First-principles data

formula & space group & case & theory & remark & energy of formation [eV] \\
\hline
tetragonal InAl$_2$NAs$_2$ & I-4m2, no. 119 & neutral As self-interstitial, 30-atom supercell, referenced to the pure elements & TPSS & doubtful: it includes the strain energy of another functional's geometry & 0.29 \\
orthorhombic W$_3$MoS$_2$Te$_6$ & Pmm2, no. 25 & neutral vacant W site (site 3 of 3), 24-atom supercell, referenced to the pure elements & OFR2 & doubtful: it includes the strain energy of another functional's geometry & 2.32 \\